{"compound": "β-Si3N4(0001) with mixed NH2 (6.0 per nm²) and NH (6.0 per nm²) termination", "system": "reaction N-H* + W(NtBu)2(NMe2)2 → N-W(NtBu)2(NMe2)* + HNMe2 (first ligand exchange), 1.50 nm² slab cell", "method": "r2SCAN+rVV10", "ZPE(TS) − ZPE(adsorbed state) [eV]": -0.11, "zero-point vibrational energy (ZPVE) correction to the TS energy, relative to the separated reactants [eV]": -0.10, "change in zero-point energy on adsorption, before reaction [eV]": 0.01, "zero-point vibrational contribution to the energy of reaction, from isolated reactants to isolated products [eV]": 0.03}